ZrGeO4 in I-4m2, at 8 GPa; DFT-PBE; harmonic mean of the directional hole effective masses: 4.358 m0
K2TaNbO6 in R3m, at 4 GPa; DFT-PBEsol (remark: doubtful); harmonic mean of the directional hole effective masses: 1.433 m0